DFT results

With DFT (PBEsol), we obtain for rhombohedral digallium triselenide (space group R-3) a formation energy of -0.39 eV atom⁻¹. Measurements on Ga2Se3 (phase not stated) find a formation enthalpy of -406 kJ/mol (298 K, emf cell).